DFT results

MnAl2(010) slab (Fddd), 5.9 Å slab by PET-OMat-S (machine-learned potential) → surface energy 1.87 J/m²
NaN3 (sodium azide) (R-3m), (10-10) facet, 8.4 Å slab by r2SCAN → surface energy 0.47 J/m²
Sc2In3(100) slab (P4/m), 10.6 Å slab by LDA (remark: doubtful: it includes the strain energy of another functional's geometry) → surface energy 1.28 J/m²
LiGaSi2O6 (C2/c), (001) surface, 7.4 Å film by MACE-MPA-0 (machine-learned potential) → surface energy 1.33 J/m²
LiZnPO4 (lithium zinc orthophosphate) (I-4), (100) facet, 4.7 Å slab by optB88-vdW (remark: doubtful: it includes the strain energy of another functional's geometry) → surface energy 0.92 J/m²
Y3GaSe2(010) slab (Immm), 11.5 Å slab by r²SCAN+rVV10 (remark: doubtful: it includes the strain energy of another functional's geometry) → surface energy 0.88 J/m²
AgCu5Zn4 (P4/mmm), (110) surface, 4.2 Å film by r²SCAN+rVV10 (remark: doubtful: the cells may differ in a second way, such as a distortion that only some of them made, so their differences needn't come from the stated change) → surface energy 1.45 J/m²
Mg2Ti4CN(11-20) slab (P-3m1), 4.6 Å slab by r2SCAN → surface energy 2.07 J/m²
Fe2Ni(100) slab (Pnma), 10.0 Å slab by PBEsol → surface energy 2.67 J/m²
Ti3MoCu2(110) slab (P4/mmm), 8.9 Å slab by PET-OMAD-S (machine-learned potential) → surface energy 1.97 J/m²
Hg3STe2(010) slab (Imm2), 13.4 Å slab by r²SCAN+rVV10 (remark: doubtful: it includes the strain energy of another functional's geometry) → surface energy 0.24 J/m²
RuPS(001) slab (P2_1/c), 10.8 Å slab by BLYP (remark: doubtful: it includes the strain energy of another functional's geometry) → surface energy 0.48 J/m²
Zr3IrRh2Zn3(10-10) slab (P-62m), 6.3 Å slab by PET-OMAD-S (machine-learned potential) → surface energy 1.96 J/m²
BeCd2ZnS4(11-20) slab (R3m), 3.8 Å slab by r2SCAN → surface energy 0.28 J/m²
SrGa6(101) slab (P4/nbm), 7.2 Å slab by HISS (remark: doubtful: it includes the strain energy of another functional's geometry) → surface energy 0.89 J/m²
RhCo2Ni (P4mm), (110) surface, 5.4 Å film by HSE06 (remark: doubtful: it includes the strain energy of another functional's geometry) → surface energy 1.52 J/m²
CaPdAs2 (Cmcm), (001) surface, 4.6 Å film by HSE06 (remark: doubtful: it includes the strain energy of another functional's geometry) → surface energy 0.55 J/m²
YSO (Cmce), (110) surface, 10.2 Å film by MACE-MPA-0 (machine-learned potential) → surface energy 0.95 J/m²
Co8In(001) slab (I4/mmm), 7.1 Å slab by PBEsol → surface energy 2.55 J/m²
Eu (P63/mmc), (10-11) surface, 11.6 Å film by SevenNet-l3i5 (machine-learned potential) → surface energy 0.22 J/m²
Ir7Rh2 (P-31m), (0001) surface, 13.2 Å film by BEEF-vdW (remark: doubtful: it includes the strain energy of another functional's geometry) → surface energy 2.30 J/m²
Zr2TiNi (P4mm), (110) surface, 4.4 Å film by vdW-DF3-opt2 (remark: doubtful: it includes the strain energy of another functional's geometry) → surface energy 1.75 J/m²
BaCaAs2(11-20) slab (P-6m2), 7.1 Å slab by PET-OMAD-S (machine-learned potential) (remark: doubtful: the cells may differ in a second way, such as a distortion that only some of them made, so their differences needn't come from the stated change) → surface energy 0.70 J/m²
yttrium hypocarbide electride(11-20) slab (R-3m), 7.1 Å slab by PBEsol → surface energy 1.36 J/m²
ZrTa2WC4 (I-4m2), (100) surface, 6.7 Å film by r2SCAN → surface energy 1.50 J/m²
RuAsSe(001) slab (P2_1), 8.5 Å slab by r2SCAN → surface energy 1.02 J/m²
CrRu5(010) slab (Cm), 8.0 Å slab by HSE06 (remark: doubtful: it includes the strain energy of another functional's geometry) → surface energy 3.43 J/m²
Hf3ZrBi2As2(11-20) slab (P3m1), 3.9 Å slab by PET-OMat-S (machine-learned potential) → surface energy 0.80 J/m²
Co4PdNi (P3m1), (11-20) surface, 5.1 Å film by EAM (force field) → surface energy 2.03 J/m²
Sc2InAlN4(110) slab (P4mm), 6.7 Å slab by r2SCAN → surface energy 1.03 J/m²
YInBi2(110) slab (P4/mmm), 11.8 Å slab by LDA (remark: doubtful: it includes the strain energy of another functional's geometry) → surface energy 0.58 J/m²
La3Al4Ge2(010) slab (C2/m), 8.6 Å slab by PBEsol → surface energy 1.25 J/m²